PBEsol gives BaBiO3 (barium bismuthate) in P-1 a G of 39 GPa and a Young's modulus (Y) of 102 GPa.
r2SCAN gives Ta31Sb5Se4 in P4 an E_f of -0.16 eV atom⁻¹.
r2SCAN gives BaCo2(AsO4)2 (BCAO) in R-3 an E_f of -1.74 eV atom⁻¹.
HSE06 gives Y11AgNb3ReO28 in P1 a calculated energy band gap of 1.94 eV.
r2SCAN+rVV10 predicts that Ag6(SO4)(SeO4)F2 in F-43m has a G of 9 GPa and a Young's modulus (Y) of 26 GPa.
HSE06 gives MgBeAlF7 in P21/c a calculated energy band gap of 9.39 eV.
r2SCANh gives Ag2HfO3 in C2/m an E_f of -1.95 eV atom⁻¹.
HSE06 gives Na8SrZnW2N8 in C2 a calculated energy band gap of 2.63 eV.
r2SCAN predicts that the (120) face of GdYGa18B4N24 in P1 has a surface formation energy of 1.42 J/m2.
r2SCAN gives Ru2ZnAl2 in I4mm (remark: the magnetic order is undecided) a largest atomic magnetic moment of 0.39 μ_B, a spontaneous magnetization of 0.08 T, an absolute spin polarisation at the Fermi level of 30 % and an energy by which FM order is favored over the best competing order of 0.0 meV per magnetic atom.
r2SCAN gives the (10-14) surface of Fe3TiN4 in R-3m a surface formation energy of 1.19 J/m2.
r2SCAN+rVV10 gives NaBi3O3SICl in P21/m a ρ of 7.12 g/cm^3, a decomposition energy (negative if stable) of 21 meV per atom and a cohesive energy (E_coh) of 3.61 eV atom⁻¹.